Computed values

Crystal  Symmetry  System  Functional  Remark  Result
InGaZnO4 in the amorphous phase  -  Zn atom (bonded to 6 O; 3.81 Å from the defect) at an O vacancy (charge 0; the missing O was bonded to 2 Ga and 1 Zn; nearest metals Ga at 1.1 Å, Zn at 2.1 Å, Ga at 2.8 Å, Ga at 3.0 Å and Ga at 3.2 Å)  DFT-r2SCAN  such values missed their lab check; a learned potential made the glass  zinc-67 quadrupolar coupling C_Q 9.4 MHz; quadrupolar asymmetry parameter ηQ 0.87
gas-phase reaction HfCp(NEtMe)3 → HfCp(NEtMe)2 + NEtMe  -  -  ωB97M-V//PBE0-D3(BJ)  not checked against measurements  bond dissociation enthalpy at 298 K 376.1 kJ mol⁻¹; reaction Gibbs energy, ΔrG, at T = 298 K and p = 1 bar 314 kJ mol⁻¹; reaction Gibbs energy, ΔrG, at T = 500 K and p = 1 bar 271 kJ mol⁻¹; reaction Gibbs energy, ΔrG, at T = 700 K and p = 1 bar 229 kJ mol⁻¹
hydroxylated monoclinic ZrO2(001), with 7.5 bridging OH per nm²  -  reaction O-H* + Ti(OiPr)4 → O-Ti(OiPr)3* + iPrOH (first ligand exchange), 1.07 nm² cell  RPBE//r2SCAN+rVV10  not checked against measurements  ΔE_ads before reaction (negative if bound) 1.10 eV; energy of the separated products relative to the separated reactants 0.78 eV; ΔE_rxn from the separated reactants to the separated products, at the most favourable site found 0.13 eV; energy change from separated reactants to products still adsorbed on the surface 1.26 eV; energy cost of desorbing the gaseous product from the surface -0.48 eV
alpha-quartz SiO2  P3221  N on O's site next to interstitial Cu, charge +2, spin 1, about C1 symmetry, nucleus: O with 2 Si at 1.63 to 1.67 Å, 3.46 Å from the atom with the most spin  DD-PBE0 on HSE06 geometries  the sign means little, as η is near 1  ¹⁷O CQ -4.85 MHz
two-atom system of uncharged He and Nb in free space  -  lowest electronic state found, spin-unrestricted  scalar-relativistic CCSD(T)  unlike r2SCAN's  2M_S at R = 0.5 Å 1; 2M_S at R = 0.6 Å 1; 2M_S at R = 0.7 Å 1; 2M_S at R = 0.8 Å 1; 2M_S at R = 0.9 Å 1; 2M_S at R = 1 Å 3
gas-phase metathesis Ni(C3H5)(C5H5) + AlH3 → NiH(C5H5) + AlH2(CH2CHCH2)  -  -  ωB97X-D3(BJ)  -  interatomic distance R(Ni-H) of the newly created bond in the first product 1.54 Å; Mayer bond order of the new Ni-H bond in the first product 0.97; Hirshfeld charge q(Ni) in the first product 0.21 e; Al–C internuclear separation for the new bond in the second-listed product 2.01 Å; Mayer bond index for the Al-C bond formed in the second product 1.56; Hirshfeld charge on Al in the second product 0.39 e
PH3 on the bare tungsten (110) surface  -  coverage 0.88 per nm², intact  rev-vdW-DF2  at best metastable, as a reacted form is lower in r2SCAN+rVV10  minimum P-W distance between adsorbate P and surface W 2.48 Å
BHCl* dissociation to BH* + Cl* at the (211) surface of rhodium  -  -  rev-vdW-DF2  -  dTS(B-Cl), breaking bond 2.52 Å; absolute value of the transition-state imaginary frequency, frozen slab 99 1/cm; net Bader charge of the adsorbate at the transition state -0.15 e; zero-point energy correction to the forward activation energy -0.01 eV
Si4O5N2 on Si(001)  -  interstitial H (charge 0; spin moment 1 μB; 0.4 Å into the Si from the interface; nearest its centre are H at 0.0 Å, Si at 1.5 Å and Si at 2.2 Å) in a stack  PBEsol on HSE06 geometries  atoms' shifts narrowly missed their lab check; one small model of the interface  defect-induced initial-state Si 2p core-level shift for one atom 3.3 Å from the defect center 0.13 eV; defect-induced initial-state O 1s core-level shift for one atom 3.4 Å from the defect center 0.06 eV; defect-induced initial-state Si 2p core-level shift for one atom 3.5 Å from the defect center 0.02 eV; defect-induced initial-state Si 2p core-level shift for one atom 3.6 Å from the defect center -0.06 eV; initial-state contribution to the defect-induced Si 2p binding-energy shift ΔEB, averaged over 2 atoms at a distance of 3.7 Å from the defect center 0.00 eV; defect-induced initial-state Si 2p core-level shift for one atom 3.8 Å from the defect center 0.10 eV
bare monoclinic HfO2(-111)  -  surface Hf atom (bonded to 6 O, and to P of the adsorbate; 1.1 Å below the adsorbate-free surface's top heavy atom) beside intact adsorbed PH3, coverage 0.76 per nm²  r2SCAN on r2SCAN+rVV10 geometries  -  ground-state partial charge on Hf from Bader analysis 2.61 e; QTAIM charge of Hf in the presence of the core hole, including the hole's charge 2.71 e
Al(CH3CH(CH2)CH3)2I* dissociation to Al(CH3CH(CH2)CH3)I* + CH3CH(CH2)CH3* on the Al/Sc termination of Al3Sc(111)  -  -  optB88-vdW//rev-vdW-DF2  this method puts whole depositions too far uphill; an adsorbate has partly split  ΔE_rxn (species adsorbed separately) 0.01 eV
near-interfacial V_O in an amorphous ZrO2/SiO2 bilayer, both layers amorphous  -  5.6 Å into the amorphous ZrO2 from interface 1, total charge +1, reaction: H in the O vacancy → the vacancy + H on a nearby anion  r2SCAN + transition-state theory with a kT/h prefactor  one path at one site in one model; not checked against measurements  log10 of the forward rate constant (s⁻¹) from the ZPE-corrected barrier at 125 °C -19.5; log10 of the forward rate constant (s⁻¹) from the ZPE-corrected barrier at 400 °C -6.1